tetragonal PbSnHg₂As₄ [I4̄2m]; SevenNet-0 (machine-learned potential); elastic stiffness constant C44: 10.84 GPa; Hill-averaged Poisson ratio: 0.398; polycrystalline longitudinal sound velocity: 2.800 km s⁻¹; aggregate shear-wave velocity V_S: 1.154 km s⁻¹; elastic-constant Debye temperature T_D: 123.5 K
MgCd4Se5 [I-4]; PET-OMAD-S (machine-learned potential); elastic stiffness constant C44: 20.55 GPa; Hill-averaged Poisson ratio: 0.371; polycrystalline longitudinal sound velocity: 3.614 km s⁻¹; aggregate shear-wave velocity V_S: 1.639 km s⁻¹; elastic-constant Debye temperature T_D: 181.7 K
rhombohedral LiYO₂ [R3̄m]; MACE-MPA-0 (machine-learned potential); elastic stiffness constant C44: 1.80 GPa; Hill-averaged Poisson ratio: 0.388
rhombohedral CaSb₂SnO₆ [R3]; MACE-MPA-0 (machine-learned potential); elastic stiffness constant C44: 10.67 GPa; Hill-averaged Poisson ratio: 0.304; polycrystalline longitudinal sound velocity: 3.703 km s⁻¹; aggregate shear-wave velocity V_S: 1.964 km s⁻¹; elastic-constant Debye temperature T_D: 254.8 K